First-principles data

We ran HISS on Hf2Nb2CN3(110) surface (space group P2/m, No. 10) (8.0-Å-thick slab) and found that its WF is 3.77 eV.
We ran r²SCAN on Fe_{Ir} in IrCo6 (space group P-6m2, No. 187) (25% Fe doping) and found that its near-Fermi-level density of states (DOS, window half-width ≈ 0.4 eV) is 0.864 states/eV per atom, its spin polarisation in the vicinity of the Fermi level is -56.47 %, its total spin moment per cell is 47.67 μ_B and its largest atomic spin magnetic moment is 2.893 μ_B.
We ran GGA-PBEsol on PbSnSTe (space group Pmm2, No. 25) and found that its V/N is 28.5 A^3/atom.
When a sheet of VSnS4 (space group Pmn21) (1 layer) is calculated with rVV10, the cleavage energy is 0.40 J/m².
We ran r2SCAN+rVV10 on Co_{W} in SrWO4 (space group C2/c, No. 15) (substitution level 1/4) and found that its substitution energy E_sub is 8.91 eV.
We ran r2SCAN+SOC on the (001) surface of TiAu2Zn2 (space group Cmcm) (4.3 Å film) and found that its WF is 4.50 eV.
When cubic La2O3 is calculated with r2SCAN+rVV10, the theoretical width of the largest electronic gap close to EF is 3.780 eV and the theoretical gap between the highest occupied and lowest unoccupied levels is 3.780 eV. Measurements on La2O3 (C-form, Ia-3) find an optical gap of 5.6 eV (film, onset of strong absorption, UV absorption edge).
When HfZr4Ag (space group P4/mmm, No. 123) is calculated with GGA-PBEsol, the lowest optical phonon frequency at Γ (imaginary shown as negative) is 56.66 cm^-1.